Computed values

transition-state theory on optB88-vdW//r2SCAN+rVV10 predicts that RuO4 adsorbed on a full inhibitor layer of hexafluoroacetylacetone (enol) (bound by Hhfac → C5HO2F6* + ½ H2; 2.5 per nm²), less one molecule per cell, on clean Ru(0001) (1.57 nm² supercell, gas pressure 10 Pa) (remark: not checked against measurements; with estimated vibrations) has a lg θeq for molecular adsorption at 250 °C, with no reactions considered of 0.0.
transition-state theory on ωB97M-V//r2SCAN+rVV10 gives HfCl4 adsorbed on a full inhibitor layer of bis(dimethylamino)dimethylsilane (bound by SiMe2(NMe2)2 + H* → SiC4H12N* + C2H7N; 2.1 per nm²) on a-SiO2 with a surface OH coverage of 4.1 per nm² (1.45 nm² supercell, gas pressure 10 Pa) (remark: not checked against measurements; one patch of a glass that a learned potential made; the slab has a lower form; with estimated vibrations) a lg θeq for molecular adsorption at 250 °C, with no reactions considered of -0.9.